First-principles data

monoclinic Tb<sub>2</sub>Ir<sub>2</sub>Hg (C2/c, monoclinic), (101)-oriented surface; DFT-r2SCAN; surface formation energy 1.2 J/m²